{"compound": "CoPt2Ge2", "space_group": "Amm2", "system": "at 2.5 GPa", "method": "DFT (PBEsol)", "DOS near EF (about ±0.2 eV) [states/eV per atom]": 0.528}
{"compound": "B2 AgSc", "method": "DFT (PBEsol)", "DOS near EF (about ±0.2 eV) [states/eV per atom]": 0.833, "Fermi-surface average of vF [10⁵ m/s]": 4.472, "direction-averaged Drude plasma frequency [eV]": 5.016, "direction-averaged ρλ [10⁻¹⁶ Ω m²]": 10.26}